Ge(111), with one H on each top Ge atom, etch step (*Ge)3GeH + H2O(g) + H2O(g) → (*Ge)2GeH(OH) + *GeH + H2O(g) (H2O breaking the Ge-Ge back bond, with a second H2O as the proton's relay), 1.25 nm² cell by r2SCAN+rVV10 -> Ge-O distance at the transition state (a bond that the reaction forms) 1.91 Å, O-H distance at the transition state (a bond that the reaction forms) 1.04 Å, Ge-H distance at the transition state (a bond that the reaction forms) 1.80 Å, O-H distance at the transition state (a bond that the reaction breaks, shorter of two) 1.31 Å, O-H distance at the transition state (a bond that the reaction breaks, longer of two) 1.45 Å, TS bond distance of the Ge–Ge bond cleaved in the reaction 3.20 angstrom
IrAl (Pm-3m), slip along [001] on the (110) plane by PBEsol on r2SCAN geometries (remark: not checked against measurements) -> unstable stacking-fault energy, relaxed only along the normal 1861 mJ/m²
bare Si(100), with buckled dimers (p(2×2)) versus amorphous Si3N4 with 4.3 NH2 and 4.3 NH per nm², initial uptake of Si2H6 with no inhibitor, under 10 Pa of precursor by transition-state theory on rev-vdW-DF2//r2SCAN+rVV10 (no better than guessing on published processes) (remark: this method missed its lab check on sticking probabilities; first steps on ideal surfaces, not a film's selectivity; one patch of a glass that a learned potential made; the slab has a lower form; this approach missed its lab check on selectivity; uptake on Si3N4 may be too low) -> log10 of the uptake-rate selectivity for bare Si over Si3N4 at 400 °C 7.7
InGaZnO4 in the amorphous state, In atom (neighbours O at 2.11, 2.11, 2.18, 2.24, 2.25 and 2.32 Å; nearest metal Zn at 2.93 Å; 4.83 Å from the defect) at an O vacancy (charge +1; the missing O was bonded to 1 Ga and 2 Zn; nearest metals Ga at 1.7 Å, Zn at 2.1 Å, Zn at 2.4 Å, Ga at 3.2 Å and Ga at 3.4 Å) by HSE06 on r2SCAN geometries (remark: not checked against measurements; a learned potential made the glass; it may ionize in a larger cell; this method's Ga and In couplings were 30 to 70% too small in two measured radicals; the isotropic part lacks core polarization; this form is never the stable one in HSE06) -> isotropic ¹¹⁵In HFCC 253 MHz, ¹¹⁵In hyperfine coupling tensor principal component (smallest in magnitude) 247 MHz, ¹¹⁵In HFCC (intermediate-magnitude principal component) 248 MHz, principal ¹¹⁵In hyperfine coupling constant of greatest magnitude 264 MHz
(0001) face of α-quartz (SiO2), originally adsorbate-free and capped by Si-O-Si bridges, with 2.8 × 10¹⁴ O atoms/cm² each replaced by 2 Cl, 1.44 nm² surface cell by r2SCAN+rVV10 (remark: a rebuilt layer, which a real surface needn't reach; from a provisional projection) -> bond-averaged Cl-Si ICOHP for added Cl atoms with Si coordination number 1 -8.14 eV, ICOBI_avg (Cl–Si) for added Cl with 1 Cl–Si bonds 0.91
4H-SiC, La_Si defect, 4H structure, k site of the Si sublattice, defect charge -1, 1e20 defects per cm³, phonon-carrier scattering excluded by HSE06 (partly with r2SCAN force constants) + T-matrix and Boltzmann transport (remark: the same calculation in r2SCAN missed its lab check on dopants that give free carriers; the defect's scattering is probably a little low; from a small supercell, whose images affect the defect strongly) -> mean defect scattering rate of 2 THz phonons 9.0 ns⁻¹, mean defect scattering rate of 3 THz phonons 870 ns⁻¹, mean defect scattering rate of 4 THz phonons 100 ns⁻¹, mean defect scattering rate of 6 THz phonons 64 ns⁻¹, mean defect scattering rate of 8 THz phonons 110 ns⁻¹, mean defect scattering rate of 12 THz phonons 100 ns⁻¹
amorphous In-Ga-Zn oxide (In:Ga:Zn = 1:1:4), O atom (bonded to 2 In, 1 Ga and 1 Zn; to 1 In, 1 Ga and 2 Zn without the defect; 2.71 Å from the defect) at interstitial H (charge +1; as a hydroxyl; nearest metals Zn at 2.5 Å, In at 2.6 Å, Ga at 2.7 Å, In at 2.8 Å and Zn at 2.9 Å) by HSE06 on r2SCAN geometries (remark: such values missed their lab check; a learned potential made the glass) -> electric quadrupole coupling constant C_Q of the O-17 nucleus 2.36 MHz
Si-N cleavage reaction in the SiN_x wet etch by aqueous HF (model cluster SiF3-NHSiH3), associative attack at 1 molar etchant, with 3 more water molecules included explicitly by r2SCAN-D4/SMD//B3LYP-D4 (remark: this method missed its lab check; the change with temperature is unreliable; ωB97M-V's Si-N barriers are far below those from measured etch rates) -> log₁₀(k_TST/s⁻¹) per bond (80 °C, [etchant] = 1 M) 6.9
Ru (0001), bare, trihydrido(trimethylamine)aluminium adsorbed, 1.01 nm² supercell by transition-state theory on r2SCAN+rVV10 -> Arrhenius desorption activation energy of the intact molecule at 250 °C 4.59 eV, log10 of the desorption prefactor of the molecularly adsorbed species in s⁻¹ at 250 °C 17.5, log10 of the rate coefficient for molecular desorption in s⁻¹ at 150 °C -37.2, log10 of the rate coefficient for molecular desorption in s⁻¹ at 250 °C -26.7, log10 of the rate coefficient for molecular desorption in s⁻¹ at 350 °C -19.7, log10 of the rate coefficient for molecular desorption in s⁻¹ at 450 °C -14.5
grain boundary diffusion of Ag along the Σ5 (210)[001] symmetric tilt grain boundary in fcc Cu by DFT-PBEsol (remark: the same calculation in r2SCAN missed its lab check) -> E(substitutional Ag) − E(most stable Ag state there) 0.00 eV, energy of substitutional Ag paired with an Cu-site vacancy, relative to the lowest-energy Ag state there 0.12 eV, interstitial or interstitialcy Ag defect energy, with the most stable Ag state there as zero 0.25 eV
molybdenite (MoS2) (P63/mmc), V_S-V_S pair, 2H structure, lattice parameters fixed at measured values, net charge 0 by DFT-r2SCAN (remark: such values missed their lab check, which had only other elements) -> ΔEB(Mo 3d) w.r.t. perfect bulk (initial-state approx., 1 atom, 1.6 Å from defect center) -0.03 eV, initial-state contribution to the Mo 3d XPS binding-energy shift from the pristine crystal, averaged over 2 atoms 1.7 Å from the defect centre -0.03 eV, initial-state contribution to the S 2p XPS binding-energy shift from the pristine crystal, averaged over 12 atoms 3.4 Å from the defect centre 0.10 eV, ΔEB(S 2p) w.r.t. perfect bulk (initial-state approx., 1 atom, 5.0 Å from defect center) -0.01 eV
amorphous Al2O3 with 7.2 OH per nm², surface O atom (bonded to H and Al, and to Mo of the adsorbate; 0.5 Å below the adsorbate-free surface's top heavy atom) beside reacted Mo(NMe2)4 (turned into C8H25MoN4 (with H from the slab, on O)), coverage 0.90 per nm² by r2SCAN ΔSCF on r2SCAN+rVV10 geometries (remark: its lab check passed, but had no case like this; one small patch, and a learned potential made the glass; the surface is metastable, as it has a lower form; other products may be lower) -> O 1s core-level binding energy (CLBE, from the surface's pre-adsorption vacuum level, aligned to one measured peak) 536.82 eV, EB(O 1s) − EB(substrate O 1s) 0.79 eV, ΔBE_initial(O 1s) vs. substrate peak 0.65 eV, relaxation contribution to the O 1s chemical shift with respect to the substrate peak 0.14 eV
stack of SiO2 on Si3N4 (model 2), int. 2 by TASK (remark: one small model of the interface; the same calculation in HSE06 missed its lab check) -> VBM of a-Si3N4 referenced to the VBM of a-SiO2 2.60 eV, conduction-band discontinuity ΔEc, amorphous SiO2 minus amorphous Si3N4 1.39 eV
SiO2 film on the Si(001) substrate in model 3, O atom (bonded to 2 Si at 1.65 Å with an angle of 129°; 2.7 Å from the defect's centre; 1.0 Å into the Si from the interface) at a Si dangling bond (backed by three Si, a centre of the Pb family) with added OH (charge 0; 0.3 Å into the Si from the interface) in a stack by HSE06 ΔSCF (remark: atoms' shifts narrowly missed their lab check; one small model of the interface; includes a wider rearrangement of the stack; atoms move off their sites; includes this model's interface dipole) -> O 1s core-electron binding energy shift (ΔCEBE), zeroed at the interior average of the amorphous SiO2 film without the defect -1.16 eV
a-Si3N4 slab terminated by NH2 (4.3 nm⁻²) and NH (4.3 nm⁻²), dicarbonyl(methylcyclopentadienyl)(nitrosyl)molybdenum adsorbed on a full inhibitor layer of acetylacetone (enol) (bound by Hacac + NH2* → C5H7O2* + NH3; 3.4 per nm²), less one molecule per cell,, 1.16 nm² surface unit cell, gas-phase pressure of 10 Pa by transition-state theory on optB88-vdW//r2SCAN+rVV10 (remark: not checked against measurements; one patch of a glass that a learned potential made; the slab has a lower form; with estimated vibrations) -> log10 θeq of the intact molecule at 250 °C, neglecting reactions -4.9
bare TiN(100) surface, inhibitor layer of (diethylamino)trimethylsilane (bound by SiMe3(NEt2) → SiC7H18N* + ½ H2), 0.6 molecules per nm² in a 1.78 nm² surface cell by r2SCAN+rVV10 (remark: this layer may not form) -> mean C–Ti bond distance between adsorbate and surface 2.19 angstrom, mean N–Ti bond distance between adsorbate and surface 2.62 angstrom, mean Bader charge summed over the atoms of a molecule's largest adsorbed fragment -0.61 e, change in surface dipole moment per simulation cell from the uninhibited surface (positive when its positive end faces outward) 0.04 e Å